PBEsol gives the hexagonal Ag3Cd(0001) surface (space group P6_3/mmc) (film 9.5 angstroms in thickness) an average distance from each atom to its closest neighbor of 2.884 Å, a geometric slab thickness excluding atomic radii of 7.335 Å and a minimum nearest-neighbour distance of 2.878 Å. PBEsol gives the (110) surface of Au (space group Fm-3m) (10.1 Å film) an average distance from each atom to its closest neighbor of 2.817 Å, a geometric slab thickness excluding atomic radii of 8.465 Å and a minimum nearest-neighbour distance of 2.806 Å. PBE gives the (001) surface plane of ferrite (elemental iron) (film 21.2 angstroms in thickness) an average distance from each atom to its closest neighbor of 2.447 Å, a geometric slab thickness excluding atomic radii of 19.85 Å and a minimum nearest-neighbour distance of 2.435 Å. PBE predicts that the trigonal InSc2N3(10-10) surface (space group P-3m1) (film 5.6 angstroms in thickness) has an average distance from each atom to its closest neighbor of 2.042 Å, a geometric slab thickness excluding atomic radii of 4.510 Å and a minimum nearest-neighbour distance of 2.016 Å. PBEsol predicts that a (010) film of Pt2GeSi (about 12 Å thick (on the ordered crystal's own axes), with Sn for the outermost Ge) has an average distance from each atom to its closest neighbor of 2.425 Å, a thickness d from the bottommost to the topmost atom of 11.00 Å and a separation between a replacement atom and the closest atom in the rest of the thin film of 2.694 Å. PBEsol gives the hexagonal Ti2OS2(11-20) surface (space group P-6m2) (film 10.0 angstroms in thickness) an average distance from each atom to its closest neighbor of 2.162 Å, a geometric slab thickness excluding atomic radii of 8.736 Å and a minimum nearest-neighbour distance of 1.787 Å. PBEsol predicts that the (001) surface plane of orthorhombic vanadium(IV) oxide (VO2) (space group Pnma) (film 16.8 angstroms in thickness) has an average distance from each atom to its closest neighbor of 1.799 Å, a geometric slab thickness excluding atomic radii of 15.37 Å and a minimum nearest-neighbour distance of 1.752 Å. rev-vdW-DF2 predicts that a 2D form of orthorhombic Ge2SSe (space group Pmc2_1) (2 layers thick) has an average distance from each atom to its closest neighbor of 2.480 Å, a thickness d from the bottommost to the topmost atom of 7.999 Å and a mean interlayer distance of 5.373 Å. PBEsol gives the monoclinic InSn(010) surface (space group C2/m) (film 11.5 angstroms in thickness) an average distance from each atom to its closest neighbor of 3.165 Å, a geometric slab thickness excluding atomic radii of 9.601 Å and a minimum nearest-neighbour distance of 3.040 Å. PBE predicts that the tetragonal NbTaC2(110) surface (space group P4/mmm) (film 11.2 angstroms in thickness) has an average distance from each atom to its closest neighbor of 2.182 Å, a geometric slab thickness excluding atomic radii of 9.116 Å and a minimum nearest-neighbour distance of 2.104 Å. PBE predicts that the monoclinic PdNiSi2(010) surface (space group P2_1/m) (film 3.4 angstroms in thickness) has an average distance from each atom to its closest neighbor of 2.226 Å, a geometric slab thickness excluding atomic radii of 1.519 Å and a minimum nearest-neighbour distance of 2.184 Å. PBE gives the FeB-type hafnium monosilicide(010) surface (film 3.8 angstroms in thickness) an average distance from each atom to its closest neighbor of 2.585 Å, a geometric slab thickness excluding atomic radii of 2.173 Å and a minimum nearest-neighbour distance of 2.458 Å.